Computed values

Formula  Space group  Method  Result
NaTlBeF4  I-4  r2SCAN  electronic dielectric permittivity εel (r2SCAN meta-GGA) 2.25
Rb2PtF6  P-3m1  r2SCAN  magnetization M 0.00 μB per atom